Crystal & System & Functional & Remark & ⟨d(C–Ge)⟩ (defect C, 3 neighbors, 64-site cell, 1 k-point) [Å] \\
\hline
Ge (germanium) & bismuth-carbon pair (BiGe–CGe), C_3v configuration in the 0 charge state, lattice constants fixed at measured values & HSE06 & the cell may be too small & 2.046 \\